Crystal  Space group  Functional  Result
InBaLiP2  No. 119  HSEsol  net magnetic moment μ 0.0 μ_B/atom
Mo3Te5  No. 2  r2SCAN+rVV10  volume 26 Å^3/atom